Simulation summary

Crystal  Case  Theory  Remark  Mean Bader charge of the interlayer's F atoms [e]  Shortest F-Rh distance [Å]
fcc Rh(001)/F/fcc Rh(001) junction with 6.9 F atoms per nm²  stacking from bottom to top, close-packed rows parallel  r2SCAN  an idealized interface  -0.61  2.01